MACE-MPA-0 (machine-learned potential) run on L21 MnCo₂Al finished: volume = 12 Å³ per atom
PET-OMat-S (machine-learned potential) run on Ti₃FeRh₂ in P4/mmm, no. 123 finished: volume = 14 Å³ per atom